* Cu (Fm-3m), Ni-S complex formed by replacing two Cu atoms with one Ni and one S, 108-site supercell, 2.21 Å apart, on lattice sites 2.53 Å apart, sharing 4 host neighbours: DFT (r2SCAN) (remark: this method missed its lab check on indium's pairs in Cu and Ag) binding energy (positive for attraction) 0.124 eV
* Ru (P6_3/mmc), interstitial-substitutional N-S pair (S on the Ru site), 96-site supercell, 2.53 Å apart, sharing no host neighbours, N beside 5 Ru: PBEsol on rescaled r²SCAN geometries (remark: not checked against measurements; the interaction reaches far, so further shells and periodic images may matter) binding energy (positive for attraction) 0.939 eV
* Mo (Im-3m), Ti-F pair (Ti on Mo's site and F off-centre on a vacant Mo site), 108-site supercell, 3.79 Å apart, on lattice sites 4.46 Å apart, sharing 2 host neighbours, F beside 5 Mo: PBEsol on rescaled r²SCAN geometries (remark: the same calculation in r2SCAN missed its lab check on indium's pairs in Cu and Ag; may include binding to the vacancy beside F) binding energy (positive for attraction) -0.011 eV